Crystal & System & Method & Remark & Result \\
\hline
two-atom system of uncharged P and Rh in free space & state: lowest found, energy reference: free atoms & scalar-relativistic LDA & not checked against measurements & interatomic potential at 1.1 Å 55.82 eV; interatomic potential at 1.2 Å 32.03 eV; interatomic potential at 1.3 Å 17.08 eV; interatomic potential at 1.4 Å 7.743 eV; interatomic potential at 1.5 Å 1.938 eV; interatomic potential at 1.6 Å -1.605 eV \\
an isolated pair of neutral Na and Ca atoms & lowest electronic state found, relative to the separate atoms & scalar-relativistic r2SCAN & not checked against measurements & interatomic potential at 1.5 Å 10.65 eV; interatomic potential at 1.6 Å 7.713 eV; interatomic potential at 1.8 Å 4.358 eV; interatomic potential at 2 Å 2.680 eV; interatomic potential at 2.2 Å 1.719 eV; interatomic potential at 2.4 Å 1.112 eV \\
an isolated pair of neutral Zn and Ag atoms & lowest electronic state found, relative to the separate atoms & scalar-relativistic LDA & not checked against measurements & interatomic potential at 2.2 Å -0.729 eV; interatomic potential at 2.4 Å -0.933 eV \\
two-atom system of uncharged C and Ar in free space & state: lowest found, energy reference: free atoms & scalar-relativistic CCSD(T) & not checked against measurements & interatomic potential at 0.8 Å 74.88 eV; interatomic potential at 0.9 Å 44.82 eV; interatomic potential at 1 Å 27.01 eV; interatomic potential at 1.1 Å 16.53 eV; interatomic potential at 1.2 Å 10.36 eV; interatomic potential at 1.3 Å 6.690 eV \\